LDA predicts that the (010) surface of Mg2Cd2S3Se (Cm) (6.2 Å film) has an electron affinity χ of 3.90 eV.